{"formula": "Cr2AgS4", "sg": "C2/m", "case": "(001) surface, 15.8 Å film", "xc": "r²SCAN", "work function [eV]": 5.32}
{"formula": "Y2HfRh2", "sg": "No. 127", "case": "(100) slab, 10.4 Å thin film", "xc": "r²SCAN", "work function [eV]": 3.27}
{"formula": "ordered RuGe0.5Si0.5", "sg": "No. 4", "case": "(001) slab, 14.3 Å thin film", "xc": "LDA", "work function [eV]": 4.84}
{"formula": "Co3PdNi", "sg": "R3m", "case": "(11-20) surface, 5.1 Å film", "xc": "r²SCAN", "work function [eV]": 4.46}
{"formula": "LaTiGe", "sg": "No. 129", "case": "(100) slab, 8.2 Å thin film", "xc": "HSE12s", "remark": "doubtful", "work function [eV]": 2.82}
{"formula": "Au3In2Sn", "sg": "No. 11", "case": "(010) slab, 3.8 Å thin film", "xc": "r²SCAN", "work function [eV]": 4.26}
{"formula": "Co4PtAl5", "sg": "No. 123", "case": "(110) slab, 7.9 Å thin film", "xc": "PBEsol", "work function [eV]": 4.95}
{"formula": "BaGa2Si2", "sg": "No. 63", "case": "(100) slab, 6.4 Å thin film", "xc": "r²SCAN", "work function [eV]": 3.67}
{"formula": "Ta4FeRh", "case": "film with its surfaces parallel to the (101) planes, around 8 angstroms thick, outermost iron swapped out for cobalt", "xc": "LDA", "work function [eV]": 4.12}
{"formula": "PdPb2", "sg": "No. 140", "case": "(100) slab, 10.3 Å thin film", "xc": "r²SCAN", "work function [eV]": 3.95}
{"formula": "Ag4Al3", "sg": "No. 166", "case": "(11-20) slab, 4.3 Å thin film", "xc": "LDA", "work function [eV]": 4.37}
{"formula": "Mg8Rh2Au", "sg": "No. 12", "case": "(001) slab, 12.4 Å thin film", "xc": "HSE06", "work function [eV]": 2.97}
{"formula": "Pt", "sg": "I4/mmm", "case": "(110) surface, 7.1 Å film", "xc": "PBEsol", "work function [eV]": 5.78, "measured": "Pt (Fm-3m): work function = 5.5 eV (single crystal, (110) face)"}
{"formula": "Ag6InAl", "sg": "R-3", "case": "(11-20) surface, 7.6 Å film", "xc": "PBEsol", "work function [eV]": 4.38}
{"formula": "LaPd4In2", "case": "film with its surfaces parallel to the (101) planes, with a thickness of about 9 Å, orientation given in the ordered crystal's own axes", "xc": "PBEsol", "work function [eV]": 4.50}
{"formula": "MgLaPt4Al2", "sg": "No. 166", "case": "(11-20) slab, 4.3 Å thin film", "xc": "r2SCAN+rVV10", "work function [eV]": 4.17}